The band of the O-H stretch of weakly hydrogen-bonded OH bonded to Si (the higher in wavenumber of 2 such; 2 modes per cell) at the reacting site before the step O-H* + InMe3 → O-InMe2* + CH4 on hydroxylated (101) face of α-cristobalite SiO$_{2}$ with 4.9 OH nm⁻² present as single silanols (cell area 1.6 nm²) was studied in r²SCAN+rVV10, where its d$_{avg}$ of the bonds involved in the stretching mode equals 0.964 Å, its longitudinal Cartesian force constant between the bonded atoms equals 48.9 eV/Å² and its H-bond length d(H···O) equals 2.55 Å.